First-principles data

| Crystal | Symmetry | Case | Theory | Work function [eV] |
|---|---|---|---|---|
| Ti5SbTe2 | I4/mcm, #140 | (001) face | r²SCAN | 3.6 |